First-principles data

1. BeCu2SnSe4 (Ama2): sX-LDA calculated bandgap 0.00 eV
2. Cd4Mg3ZnS2Te6 (Cm): r2SCAN50 calculated bandgap 3.95 eV
3. Rh2In2Sn (P-3m1): vdW-DF3-opt1 V/N 19.0 Å3/atom
4. KVN2 (Fd-3m): HSE calculated bandgap 1.30 eV
5. B19 TiPt (Pmma): LAK density of states within about 0.2 eV of the Fermi energy 0.821 states/eV per atom, avg. Fermi velocity vF 3.690 10⁵ m/s
6. TaRhAu (I4mm): MACE-MPA-0 (machine-learned potential) C44 79.39 GPa, Poisson's ratio from the Hill-averaged bulk and shear moduli 0.352
7. Ruddlesden-Popper Ba2ZrO4 (I4/mmm), +4.5% shear strain between [001] and [100]: HSE (remark: doubtful: two programs disagree under PBEsol) shortest Ba–X distance (X in the first shell) 2.625 angstrom
8. UPdSb2 (P4/nmm): r²SCAN magnetic moment 0.00 μ_B/atom